DFT results

According to PBEsol, La2MoO6 [No. 68] (remark: doubtful) has an orientationally averaged effective hole mass (harmonic average) of 1.907 mₑ.

At the PBEsol level, sodium aurate [No. 63] (+3% axial strain in the [010] direction) shows an effective mass of electrons of 0.72 mₑ.